Within PBEsol, tetragonal La2AsTe (P4/mmm) is found to have a c13 of 15.43 GPa, a c33 of 172.8 GPa, a c44 of 19.86 GPa, an isotropic Poisson ratio (VRH) of 0.275, an aggregate compressional wave velocity V_P of 4.207 km/s and a transverse wave speed c_T in a polycrystalline solid of 2.343 km/s.

Within PBEsol, tetragonal ordered Hf0.5Ti0.5Al (P4/mmm) is found to have a c13 of 88.85 GPa, a c33 of 171.6 GPa, a c44 of 112.0 GPa, an isotropic Poisson ratio (VRH) of 0.258, an aggregate compressional wave velocity V_P of 5.532 km/s and a transverse wave speed c_T in a polycrystalline solid of 3.159 km/s.

Within HSE06, BaPdZn2 (R-3m) is found to have a c13 of 21.12 GPa, a c33 of 65.31 GPa, a c44 of 8.38 GPa, an isotropic Poisson ratio (VRH) of 0.361, an aggregate compressional wave velocity V_P of 3.249 km/s and a transverse wave speed c_T in a polycrystalline solid of 1.514 km/s.

Within LDA, trigonal CsBaSbBr6 (P312) (remark: doubtful: it relaxed to a cell whose proportions differ from the given one's by over 8%) is found to have a c13 of 9.63 GPa, a c33 of 10.48 GPa, a c44 of 4.87 GPa, an isotropic Poisson ratio (VRH) of 0.383, an aggregate compressional wave velocity V_P of 2.063 km/s and a transverse wave speed c_T in a polycrystalline solid of 0.898 km/s.

trigonal Ca3Se2Te (P-3m1) was studied in r2SCAN, where its c13 equals 30.08 GPa, its c33 equals 82.01 GPa, its c44 equals 38.23 GPa, its isotropic Poisson ratio (VRH) equals 0.223, its aggregate compressional wave velocity V_P equals 4.768 km/s and its transverse wave speed c_T in a polycrystalline solid equals 2.848 km/s.

Within PBEsol, Ba3GeSe5 (I4/mcm) is found to have a c13 of 30.07 GPa, a c33 of 63.06 GPa, a c44 of 31.05 GPa, an isotropic Poisson ratio (VRH) of 0.260, an aggregate compressional wave velocity V_P of 3.433 km/s and a transverse wave speed c_T in a polycrystalline solid of 1.954 km/s.

Within PBEsol, IrAgCu2 (P4/mmm) is found to have a c13 of 165.9 GPa, a c33 of 201.1 GPa, a c44 of 92.76 GPa, an isotropic Poisson ratio (VRH) of 0.350, an aggregate compressional wave velocity V_P of 4.524 km/s and a transverse wave speed c_T in a polycrystalline solid of 2.175 km/s.

Within PBEsol, tetragonal YZnIn2 (P4/mmm) is found to have a c13 of 44.06 GPa, a c33 of 122.5 GPa, a c44 of 51.36 GPa, an orientationally averaged unscreened plasma frequency of 5.257 eV, a free-carrier plasma energy in the ab plane of 5.301 eV and a Drude plasma frequency for light polarized along c of 5.167 eV.

rhombohedral MgCd3Zn3Se7 (R3m) was studied in PBEsol, where its c13 equals 37.89 GPa, its c33 equals 98.02 GPa, its c44 equals 16.18 GPa, its isotropic Poisson ratio (VRH) equals 0.345, its aggregate compressional wave velocity V_P equals 3.938 km/s and its transverse wave speed c_T in a polycrystalline solid equals 1.916 km/s.

Mg2HgZnSe4 (I-42m) was studied in PBEsol, where its c13 equals 44.85 GPa, its c33 equals 64.02 GPa, its c44 equals 23.62 GPa, its isotropic Poisson ratio (VRH) equals 0.351, its aggregate compressional wave velocity V_P equals 3.840 km/s and its transverse wave speed c_T in a polycrystalline solid equals 1.838 km/s.

tetragonal Lu2PtAg (P4/mmm) was studied in PBEsol, where its c13 equals 87.24 GPa, its c33 equals 131.7 GPa, its c44 equals 47.09 GPa, its orientationally averaged unscreened plasma frequency equals 6.049 eV, its free-carrier plasma energy in the ab plane equals 6.079 eV and its Drude plasma frequency for light polarized along c equals 5.990 eV.

Within PBEsol, tetragonal RhZn2Al (I-4m2) is found to have a c13 of 103.4 GPa, a c33 of 243.8 GPa, a c44 of 85.37 GPa, an orientationally averaged unscreened plasma frequency of 5.027 eV, a free-carrier plasma energy in the ab plane of 5.347 eV and a Drude plasma frequency for light polarized along c of 4.316 eV.